crystal  symmetry  theory  density of states within about 0.2 eV of the Fermi energy [states/eV per atom]
LuRu₃B₂  P6/mmm  GAM  0.651